## CaIr2Ge2 (I4/mmm)
phonons alone in PBEsol, at 300 K results
mean free path of electrons at 300 K: 12.0 nm

## Ba₂CuO₄Tl (P4/mmm)
r2SCAN results
density: 6.66 g/cm³
energy above competing phases: 95 meV/atom
cohesive energy: 4.43 eV/atom

## BeLiN (P4/nmm)
r2SCAN results
remark: without LO-TO splitting
highest zone-center phonon: 907 cm-1

## B₄NbTi (P6/mmm)
PBEsol results
resistivity at 300 K of a square wire 8 nm wide: 15.7 μΩ cm